Simulation summary

compound; case; theory; remark; result
GaN with dual cation substitution by Be (4.17%) and Hf (4.17%) in the layered-hexagonal (h-BN-type) phase, layers held planar; stress-free, one quasi-random Ga44Be2Hf2N48 cell; r²SCAN; not checked against measurements; "unit-cell edge length a 3.298 Å; c lattice parameter 4.773 Å"
GaN with dual cation substitution by Li (12.5%) and Ta (12.5%) in the layered-hexagonal (h-BN-type) phase, layers held planar; stress-free, one quasi-random Ga36Li6Ta6N48 cell; r2SCAN+rVV10; not checked against measurements; "unit-cell edge length a 3.352 Å; c lattice parameter 4.639 Å"
rock-salt Al0.75Sc0.25N co-doped with 4.17 at.% Mg and 4.17 at.% Si (cation basis); stress-free, one quasi-random Al32Sc12Si2Mg2N48 cell; DFT-LDA; not checked against measurements; unit-cell edge length a 4.139 Å
polar orthorhombic (Pca21) Hf0.5Zr0.5O2 with Tm on 12.5% of the cation sites and compensating vacancies on 3.12% of the O sites; stress-free, one quasi-random Hf14Zr14Tm4O62 cell; GGA-PBEsol; not checked against measurements; "unit-cell edge length a 5.240 Å; b 5.067 Å; c lattice parameter 5.111 Å"
wurtzite ZnO with Na on 25% of the cation sites and In on 25% of the cation sites; stress-free, one quasi-random Zn24Na12In12O48 cell; r²SCAN; not checked against measurements; "unit-cell edge length a 3.440 Å; c lattice parameter 5.184 Å"
Pca2₁ Hf0.5Zr0.5O2 with 6.25% Al on cation sites and 3.12% H on anion sites; stress-free, one quasi-random Hf15Zr15Al2O62H2 cell; DFT-LDA; not checked against measurements; "unit-cell edge length a 5.194 Å; b 4.971 Å; c lattice parameter 4.989 Å"
perovskite (SrHfO3)_8 cell with Mg occupying 1 and W occupying 1 of the Hf positions; lowest arrangement found, stress-free, space group P-1, pseudocubic axes a ≤ b ≤ c; GGA-PBEsol; not checked against measurements; "unit-cell edge length a 4.043 Å; lattice constant b 4.046 Å; unit cell parameter c 4.053 Å; volume per formula unit 66.29 Å3; average inter-octahedral bond angle at the shared anions 158.1 degrees; max(abs(α − 90°), abs(β − 90°), abs(γ − 90°)) 0.3 degrees"
a (110) superlattice of perovskite BaTiO3 and BaSnO3; 2 and 2 cation planes in turn, stress-free, space group Pma2, pseudocubic axes a ≤ b; r2SCAN+rVV10; not checked against measurements; "unit-cell edge length a 4.040 Å; lattice constant b 4.040 Å; unit cell parameter c 4.114 Å; volume per formula unit 67.15 Å3; average inter-octahedral bond angle at the shared anions 176.5 degrees"
layered hexagonal ZnO, held flat, with Ce substituted on 4.17% of cation sites and 4.17% of cation sites left vacant for charge compensation; stress-free, one quasi-random Zn44Ce2O48 cell; r2SCAN+rVV10; not checked against measurements; "unit-cell edge length a 3.425 Å; c lattice parameter 4.448 Å"
Pca2₁ ZrO2 with 3.12% Y on cation sites and 1.56% H on anion sites; stress-free, one quasi-random Zr31YO63H cell; DFT-LDA; not checked against measurements; "unit-cell edge length a 5.216 Å; b 5.023 Å; c lattice parameter 5.041 Å"
Pca2₁ ZrO2 with 6.25% Sn on the cation sites; (001) film at +2% biaxial strain, one quasi-random Zr30Sn2O64 cell; r2SCAN+rVV10; not checked against measurements; "unit-cell edge length a 5.381 Å; b 5.158 Å; c lattice parameter 5.035 Å"
layered hexagonal (held flat) Al0.75Sc0.25N with Zr on 6.25% of the cation sites and compensating vacancies on 2.08% of the cation sites; clamped to the wurtzite phase's (0001) plane at +2% biaxial strain, one quasi-random Al32Sc12Zr3N48 cell; r²SCAN; not checked against measurements; "unit-cell edge length a 3.344 Å; c lattice parameter 4.424 Å"
ZB AlN containing 16.7% beryllium and 16.7% germanium (cation basis); stress-free, one quasi-random Al32Be8Ge8N48 cell; r²SCAN; not checked against measurements; unit-cell edge length a 4.322 Å
AlN with dual cation substitution by Mg (6.25%) and Mo (2.08%) in the layered-hexagonal (h-BN-type) phase, layers held planar; stress-free, one quasi-random Al44Mg3MoN48 cell; r²SCAN; not checked against measurements; "unit-cell edge length a 3.312 Å; c lattice parameter 4.167 Å"
SrTiO3/SrHfO3 superlattice (perovskite structure, (110) orientation); 3 and 1 cation planes in turn, stress-free, space group P21, pseudocubic axes a ≤ b; DFT-LDA; not checked against measurements; "unit-cell edge length a 3.877 Å; lattice constant b 3.931 Å; unit cell parameter c 3.910 Å; volume per formula unit 59.59 Å3; average inter-octahedral bond angle at the shared anions 166.1 degrees; max(abs(α − 90°), abs(β − 90°), abs(γ − 90°)) 0.1 degrees"
In-substituted GaN in the layered hexagonal phase, kept flat, with In at 8.33% cation-site occupancy; clamped to the wurtzite phase's (0001) plane at 0% biaxial strain, one quasi-random Ga44In4N48 cell; GGA-PBEsol; not checked against measurements; "unit-cell edge length a 3.212 Å; c lattice parameter 5.149 Å"
rock-salt GaN co-doped with 6.25 at.% Mg and 2.08 at.% Mo (cation basis); stress-free, one quasi-random Ga44Mg3MoN48 cell; GGA-PBEsol; not checked against measurements; unit-cell edge length a 4.234 Å
wz-GaN:Li,Ta with 4.17% Li and 4.17% Ta as percentages of all cation sites; stress-free, one quasi-random Ga44Li2Ta2N48 cell; GGA-PBEsol; not checked against measurements; "unit-cell edge length a 3.198 Å; c lattice parameter 5.189 Å"
wz-GaN:Li,Zr with 8.33% Li and 16.7% Zr as percentages of all cation sites; stress-free, one quasi-random Ga36Zr8Li4N48 cell; GGA-PBEsol; not checked against measurements; "unit-cell edge length a 3.268 Å; c lattice parameter 5.183 Å"
ZB GaN containing 16.7% lithium and 16.7% niobium (cation basis); stress-free, one quasi-random Ga32Li8Nb8N48 cell; GGA-PBEsol; not checked against measurements; unit-cell edge length a 4.561 Å
wurtzite ZnO with Na on 16.7% of the cation sites and Y on 16.7% of the cation sites; stress-free, one quasi-random Zn32Na8Y8O48 cell; HSE; not checked against measurements; "unit-cell edge length a 3.418 Å; c lattice parameter 5.202 Å"
GaN with dual cation substitution by Be (4.17%) and Ge (4.17%) in the layered-hexagonal (h-BN-type) phase, layers held planar; stress-free, one quasi-random Ga44Be2Ge2N48 cell; r²SCAN; not checked against measurements; "unit-cell edge length a 3.275 Å; c lattice parameter 4.782 Å"
anatase TiO2 co-doped with 1 In and 1 Sb on Ti sites per 16 formula units; lowest arrangement found, stress-free, space group Pm, the ideal anatase cell's axes a ≤ b; DFT-LDA; not checked against measurements; "unit-cell edge length a 3.758 Å; lattice constant b 3.772 Å; unit cell parameter c 9.633 Å; volume per formula unit 34.13 Å3"
Fe-substituted AlN in the zinc blende structure, with a Fe cation site fraction of 16.7%; stress-free, one quasi-random Al40Fe8N48 cell; GGA-PBEsol; "not checked against measurements; an electronic state is unsure"; unit-cell edge length a 4.391 Å